Calculated properties

[BEEF-vdW] monoclinic Mo3WP6As2 (space group Cm): DOS within ~0.4 eV of EF = 0.202 states/eV per atom
[r2SCAN+D3(BJ)] orthorhombic NbMo2ReS8 (niobium molybdenum rhenium sulfide) (space group Pmm2), selenium substitutional on sulfur (Se_S) (next to 1 Mo and 2 Re), 1-in-16 replacement (remark: doubtful: the cells may differ in a second way, such as a distortion that only some of them made, so their differences needn't come from the stated change): DOS within ~0.4 eV of EF = 0.343 states/eV per atom
[r2SCAN] tetragonal intermetallic RuPtGa2 (space group P4/mmm), neutral gallium antisite on the ruthenium site (Ga_Ru), simulation box of 32 atoms (remark: doubtful: the average over energy may be far from the value at the Fermi level itself, and can even change the other way): DOS within ~0.4 eV of EF = 0.324 states/eV per atom
[MN15-L] tetragonal intermetallic Sr2Rh4Ga3Sn (space group P-4m2): DOS within ~0.4 eV of EF = 0.438 states/eV per atom
[HSEsol] orthorhombic intermetallic Ti4NiAgAl6 (space group Imm2), neutral missing aluminum atom (V_Al) (site 2 of 6), simulation box of 24 atoms: DOS within ~0.4 eV of EF = 0.408 states/eV per atom, spin polarisation in the vicinity of the Fermi level = -4.08 %, total magnetization of the cell = 4.776 μB, maximum site-projected spin moment = 0.895 μB
[v2-sregTM] tetragonal intermetallic ScNi2Ag (space group P4/mmm), lutetium substitutional on scandium (Lu_Sc), x_Lu = 12.5% (remark: doubtful: differences from other cells or methods may come from unequal k-meshes, smearings or other settings): DOS within ~0.4 eV of EF = 0.422 states/eV per atom
[revTPSS] hexagonal intermetallic Nb2CuAl3 (space group P63/mmc): DOS within ~0.4 eV of EF = 0.361 states/eV per atom
[PBEsol] monoclinic intermetallic Fe4CoNi11 (space group C2/m), neutral missing iron atom (V_Fe) (next to 1 Co and 11 Ni), simulation box of 48 atoms: DOS within ~0.4 eV of EF = 0.841 states/eV per atom, spin polarisation in the vicinity of the Fermi level = -53.53 %, total magnetization of the cell = 56.15 μB, maximum site-projected spin moment = 2.832 μB
[LDA] tetragonal Ti2Hf2CN3 (space group P4/mmm), sulfur substitutional on carbon (S_C), 1-in-4 replacement: DOS within ~0.4 eV of EF = 0.388 states/eV per atom
[LDA] tetragonal YB4 (yttrium boride) (space group P4/mbm), aluminum substitutional on boron (Al_B) (site 1 of 3), 1-in-32 replacement: DOS within ~0.4 eV of EF = 0.129 states/eV per atom
[SOGGA] hexagonal Mo2Ga2C (molybdenum gallium carbide) (space group P63/mmc), aluminum substitutional on molybdenum (Al_Mo), x_Al = 25%: DOS within ~0.4 eV of EF = 0.398 states/eV per atom
[rVV10] trigonal Hf2Zr2NbS10 (hafnium zirconium niobium sulfide) (space group P-3m1), neutral missing zirconium atom (V_Zr), simulation box of 45 atoms (remark: doubtful: the cells may differ in a second way, such as a distortion that only some of them made, so their differences needn't come from the stated change): DOS within ~0.4 eV of EF = 0.173 states/eV per atom
[r2SCAN+D3(BJ)] monoclinic Hf2NbTe6 (hafnium niobium telluride) (space group C2/m): DOS within ~0.4 eV of EF = 0.462 states/eV per atom, isotropic shear modulus μ (Hill approximation) = 16.06 GPa, Young's modulus (Voigt–Reuss–Hill average) = 40.51 GPa, Hill-averaged Poisson ratio = 0.261
[r2SCAN] tetragonal intermetallic TiZnIn2 (space group P4/mmm), copper substitutional on zinc (Cu_Zn), 1-in-8 replacement: DOS within ~0.4 eV of EF = 0.350 states/eV per atom
[LDA] ZrPt6Ag (space group P4/mmm), neutral Pt-on-Ag antisite, 32-atom cell: DOS within ~0.4 eV of EF = 0.824 states/eV per atom
[r2SCAN] MgCo6GaC2 (space group Fm-3m), neutral Ga vacancy, 40-atom cell: DOS within ~0.4 eV of EF = 0.569 states/eV per atom, spin polarisation in the vicinity of the Fermi level = -13.98 %, total magnetization of the cell = 16.17 μB, maximum site-projected spin moment = 1.121 μB